First-principles data

compound; symmetry; case; theory; remark; result
Hf2ZrCo3; No. 123; -; hybrid DFT (HSE06); -; "N(E) within ~0.2 eV of E_F 0.316 states/eV per atom; spin polarisation in the vicinity of the Fermi level 54.06 %; maximum site-projected spin moment 1.626 μ_B"
W2Co2Ni3; Cmmm; -; DFT-PBEsol; -; "N(E) within ~0.2 eV of E_F 1.085 states/eV per atom; spin polarisation in the vicinity of the Fermi level -13.67 %; maximum site-projected spin moment 1.431 μ_B"
Hg2Cd2STe3; Pmmm; -; DFT-PBEsol; -; N(E) within ~0.2 eV of E_F 0.360 states/eV per atom
SnGe3Pb6; I-4m2; +3% biaxial strain in the (001) plane, other dimensions held; DFT-PBEsol; -; "N(E) within ~0.2 eV of E_F 0.245 states/eV per atom; elastic strain energy 14.05 meV per atom; average of the two in-plane principal stresses (tension taken as positive) 2.104 GPa"
Ni3In4Sn; No. 99; -; DFT-PBEsol; doubtful; N(E) within ~0.2 eV of E_F 0.430 states/eV per atom
NbSnPtS6; No. 156; pressure: 2 GPa; rev-vdW-DF2; -; N(E) within ~0.2 eV of E_F 0.271 states/eV per atom
CrV2MoO6; No. 146; -2.4% biaxial strain in (0001), no Poisson relaxation; DFT-PBEsol; -; "N(E) within ~0.2 eV of E_F 0.523 states/eV per atom; spin polarisation in the vicinity of the Fermi level -7.20 %; maximum site-projected spin moment 1.816 μ_B; average of the two in-plane principal stresses (tension taken as positive) -12.52 GPa"
V3Mo3RhGa; No. 146; -; DFT (r2SCAN); -; N(E) within ~0.2 eV of E_F 1.187 states/eV per atom
Al5N3PAs; No. 44; +1% biaxial strain in (010), no Poisson relaxation; OFR2; -; N(E) within ~0.2 eV of E_F 0.034 states/eV per atom
DyZnSi; No. 187; -; DFT (r2SCAN); -; "N(E) within ~0.2 eV of E_F 1.542 states/eV per atom; mean carrier speed at the Fermi energy 1.583 10⁵ m/s; spin polarisation in the vicinity of the Fermi level -76.46 %; maximum site-projected spin moment 4.942 μ_B"
LaZn3Al; No. 107; uniaxially strained by -1.6% along [110]; DFT-PBEsol; -; "N(E) within ~0.2 eV of E_F 0.445 states/eV per atom; elastic strain energy 1.780 meV per atom; uniaxial stress (+ tensile, − compressive) -1.727 GPa"
Mn2ZnGa; No. 123; -; DFT (r2SCAN); -; "N(E) within ~0.2 eV of E_F 0.538 states/eV per atom; mean carrier speed at the Fermi energy 4.276 10⁵ m/s; spin polarisation in the vicinity of the Fermi level -42.22 %; maximum site-projected spin moment 3.209 μ_B"